DFT results

* MgYAu2 in P4/mmm, neutral Y vacancy, 32-atom cell, from the pure elements: PET-OMat-S (machine-learned potential) formation energy 1.74 eV
* Ta2NbCr5N4 in P4mm, neutral N-site vacancy (next to 5 Cr and 1 Ta), 48-atom simulation cell, with respect to the elemental phases: DFT-PBEsol (remark: doubtful) formation energy 2.34 eV
* TaWV2S8 in P-6m2, neutral S-on-vanadium antisite, 36-atom simulation cell, with respect to the elemental phases: PET-OMat-S (machine-learned potential) (remark: doubtful: it includes the strain energy of another functional's geometry) formation energy 5.03 eV
* Ti4MoCu3 in P4/mmm, neutral Cu-on-Mo antisite, 32-atom simulation cell, with respect to the elemental phases: DFT-PBEsol formation energy 0.18 eV